Calculated properties

r²SCAN gives La2Ag2O5 (C2/m, No. 12) (under biaxial strain of -3% in the (100) plane) a softest optical mode frequency at q = 0 (negative if unstable) of 65.14 cm-1.
GFN1-xTB (tight binding) predicts that beta-gallium(III) oxide ([010] axis strained by +2%, remaining dimensions unchanged) has an E(ε) − E(0) of 2.954 meV atom⁻¹ and a stress along the uniaxial loading direction (positive for tension) of 4.153 GPa.
GLLB-SC predicts that Se5S3 (P1, No. 1) (at a pressure of 6 GPa) has a calculated E_gap of 1.46 eV.
mBEEF gives Ti2CSi (P63/mmc, No. 194) (remark: doubtful) a N(E) within ~0.2 eV of EF of 0.372 states/eV per atom.